First-principles data

According to RPBE, Ga on Ge's site next to interstitial Li in diamond-cubic Ge [Fd-3m] (at the measured lattice, charge 0, C3v symmetry) has a Li–Ga bond length at the defect (64-site supercell, single k-point) of 2.491 Å.